First-principles data

Formula; Functional; q at E_F = E_VBM + E_g/2 [e]
substitutional N2 on the Se site in a freestanding 2H-MoSe2 monolayer; rev-vdW-DF2; 0.00
Se_S in free-standing monolayer 2H-WS2; r2SCAN+rVV10; 0.00
vacancy of W in free-standing monolayer WSe2 (2H) under 2% biaxial compression; rev-vdW-DF2; 0.00
O on S's site beside O on S's site in the same plane in free-standing monolayer 2H-MoS2; r2SCAN+rVV10; 0.00